Simulation summary

- BaAuO2 (space group P63/mmc): DFT-LDA (remark: doubtful: it includes the strain energy of another functional's geometry) heat of formation -1.60 eV per atom
- orthorhombic Fe-Ga compound Fe<sub>5</sub>Ga (space group Cmmm, #65): r2SCAN+rVV10 electronic density of states near the Fermi level (within about 0.2 eV) 0.530 states/eV per atom, spin polarization near E<sub>F</sub> -33.38 %, maximum local spin moment 2.818 Bohr magnetons